First-principles data

Q: What does r2SCAN+rVV10 give for Pb2Mg5Se7 in C2/m?
A: The mass per unit volume is 5.65 g/cm3, the decomposition energy ΔE_d (compound minus competing phases) is 48 meV per atom and the cohesive energy E_c is 3.64 eV/atom.